- Pd5PtAl2 in Pbam: DFT (r2SCAN) abs. cross section per particle volume (small sphere in water, 400–700 nm) 13 μm²/μm³, abs. cross section per particle volume (small sphere in water, 700–1350 nm) 5.1 μm²/μm³
- Li3Au3In2 in R3m: DFT (r2SCAN) abs. cross section per particle volume (small sphere in water, 400–700 nm) 18 μm²/μm³, abs. cross section per particle volume (small sphere in water, 700–1350 nm) 3.1 μm²/μm³
- Ni5SnP in P4/mmm, tetragonal: DFT (r2SCAN) abs. cross section per particle volume (small sphere in water, 400–700 nm) 21 μm²/μm³, abs. cross section per particle volume (small sphere in water, 700–1350 nm) 4.5 μm²/μm³
- CaSc4Pd5 in P4/mmm, tetragonal: DFT (r2SCAN) abs. cross section per particle volume (small sphere in water, 400–700 nm) 34 μm²/μm³, abs. cross section per particle volume (small sphere in water, 700–1350 nm) 5.1 μm²/μm³
- La2CoGaC in P4/mmm, tetragonal: DFT (r2SCAN) abs. cross section per particle volume (small sphere in water, 400–700 nm) 21 μm²/μm³, abs. cross section per particle volume (small sphere in water, 700–1350 nm) 5.5 μm²/μm³
- Ba2ZnIn3Al4 in P-4m2, tetragonal: DFT (r2SCAN) abs. cross section per particle volume (small sphere in water, 400–700 nm) 11 μm²/μm³, abs. cross section per particle volume (small sphere in water, 700–1350 nm) 5.2 μm²/μm³
- SnTaS3 in Pnma, orthorhombic: r²SCAN+rVV10 abs. cross section per particle volume (small sphere in water, 400–700 nm) 16 μm²/μm³, abs. cross section per particle volume (small sphere in water, 700–1350 nm) 3.8 μm²/μm³
- ZrTi2Ni4P4 in Pm, monoclinic: DFT (r2SCAN) abs. cross section per particle volume (small sphere in water, 400–700 nm) 13 μm²/μm³, abs. cross section per particle volume (small sphere in water, 700–1350 nm) 4.2 μm²/μm³
- La3Ru8P8 in P4/mmm, tetragonal: DFT (r2SCAN) abs. cross section per particle volume (small sphere in water, 400–700 nm) 17 μm²/μm³, abs. cross section per particle volume (small sphere in water, 700–1350 nm) 6.8 μm²/μm³
- Zr6AgAl in I4/mmm: DFT (r2SCAN) abs. cross section per particle volume (small sphere in water, 400–700 nm) 16 μm²/μm³, abs. cross section per particle volume (small sphere in water, 700–1350 nm) 4.5 μm²/μm³
- Zr8Sn2C3N3 in P-3m1, trigonal: DFT (r2SCAN) abs. cross section per particle volume (small sphere in water, 400–700 nm) 17 μm²/μm³, abs. cross section per particle volume (small sphere in water, 700–1350 nm) 4.9 μm²/μm³
- VGe2 in I4/mmm, tetragonal: DFT (r2SCAN) abs. cross section per particle volume (small sphere in water, 400–700 nm) 8.1 μm²/μm³, abs. cross section per particle volume (small sphere in water, 700–1350 nm) 4.2 μm²/μm³
- La3Ni2Rh2Ge4 in Immm: DFT (r2SCAN) abs. cross section per particle volume (small sphere in water, 400–700 nm) 17 μm²/μm³, abs. cross section per particle volume (small sphere in water, 700–1350 nm) 6.4 μm²/μm³
- NbIr5 in Cmmm: DFT (r2SCAN) abs. cross section per particle volume (small sphere in water, 400–700 nm) 7.6 μm²/μm³, abs. cross section per particle volume (small sphere in water, 700–1350 nm) 2.9 μm²/μm³
- MgAu3Zn in P2_1/m, monoclinic: DFT (r2SCAN) abs. cross section per particle volume (small sphere in water, 400–700 nm) 21 μm²/μm³, abs. cross section per particle volume (small sphere in water, 700–1350 nm) 2.2 μm²/μm³
- AuP2 in C2/c, monoclinic: DFT (r2SCAN) abs. cross section per particle volume (small sphere in water, 400–700 nm) 11 μm²/μm³, abs. cross section per particle volume (small sphere in water, 700–1350 nm) 9.6 μm²/μm³
- CeSbN in P4/nmm, tetragonal: DFT (r2SCAN) abs. cross section per particle volume (small sphere in water, 400–700 nm) 18 μm²/μm³, abs. cross section per particle volume (small sphere in water, 700–1350 nm) 5.1 μm²/μm³
- Y6BiAs2Te3 in C2/m, monoclinic: r²SCAN+rVV10 abs. cross section per particle volume (small sphere in water, 400–700 nm) 11 μm²/μm³, abs. cross section per particle volume (small sphere in water, 700–1350 nm) 14 μm²/μm³
- LaRhGa3 in Cmcm: DFT (r2SCAN) abs. cross section per particle volume (small sphere in water, 400–700 nm) 15 μm²/μm³, abs. cross section per particle volume (small sphere in water, 700–1350 nm) 5.5 μm²/μm³
- Zr2Ir3Ga in P63/mmc: DFT (r2SCAN) abs. cross section per particle volume (small sphere in water, 400–700 nm) 12 μm²/μm³, abs. cross section per particle volume (small sphere in water, 700–1350 nm) 3.8 μm²/μm³
- SrInGe in P6_3/mmc, hexagonal: DFT (r2SCAN) abs. cross section per particle volume (small sphere in water, 400–700 nm) 15 μm²/μm³, abs. cross section per particle volume (small sphere in water, 700–1350 nm) 4.0 μm²/μm³
- Sr2CaIr in Pnma, orthorhombic: DFT (r2SCAN) abs. cross section per particle volume (small sphere in water, 400–700 nm) 25 μm²/μm³, abs. cross section per particle volume (small sphere in water, 700–1350 nm) 8.0 μm²/μm³
- Sc2Zn2In in Cmmm: DFT (r2SCAN) abs. cross section per particle volume (small sphere in water, 400–700 nm) 20 μm²/μm³, abs. cross section per particle volume (small sphere in water, 700–1350 nm) 7.9 μm²/μm³
- ScIn2 in Pnma, orthorhombic: DFT (r2SCAN) abs. cross section per particle volume (small sphere in water, 400–700 nm) 15 μm²/μm³, abs. cross section per particle volume (small sphere in water, 700–1350 nm) 5.3 μm²/μm³
- LaSc4Zn5 in P4/mmm, tetragonal: DFT (r2SCAN) abs. cross section per particle volume (small sphere in water, 400–700 nm) 18 μm²/μm³, abs. cross section per particle volume (small sphere in water, 700–1350 nm) 6.8 μm²/μm³
- LaIrPtAl2 in P4/nmm, tetragonal: DFT (r2SCAN) abs. cross section per particle volume (small sphere in water, 400–700 nm) 18 μm²/μm³, abs. cross section per particle volume (small sphere in water, 700–1350 nm) 5.6 μm²/μm³
- TiTaGaC in P-6m2, hexagonal: DFT (r2SCAN) abs. cross section per particle volume (small sphere in water, 400–700 nm) 12 μm²/μm³, abs. cross section per particle volume (small sphere in water, 700–1350 nm) 4.9 μm²/μm³
- Chevrel-phase TlMo6S8: DFT (r2SCAN) abs. cross section per particle volume (small sphere in water, 400–700 nm) 7.5 μm²/μm³, abs. cross section per particle volume (small sphere in water, 700–1350 nm) 3.7 μm²/μm³
- CaY2Te3 in Immm: r²SCAN+rVV10 abs. cross section per particle volume (small sphere in water, 400–700 nm) 11 μm²/μm³, abs. cross section per particle volume (small sphere in water, 700–1350 nm) 28 μm²/μm³
- Pd6ZnAl in P4/mmm, tetragonal: DFT (r2SCAN) abs. cross section per particle volume (small sphere in water, 400–700 nm) 15 μm²/μm³, abs. cross section per particle volume (small sphere in water, 700–1350 nm) 5.5 μm²/μm³
- Ba4PtGa4 in P42/nmc: DFT (r2SCAN) abs. cross section per particle volume (small sphere in water, 400–700 nm) 17 μm²/μm³, abs. cross section per particle volume (small sphere in water, 700–1350 nm) 4.5 μm²/μm³
- GdMgZn2 in Fm-3m: DFT (r2SCAN) abs. cross section per particle volume (small sphere in water, 400–700 nm) 16 μm²/μm³, abs. cross section per particle volume (small sphere in water, 700–1350 nm) 5.8 μm²/μm³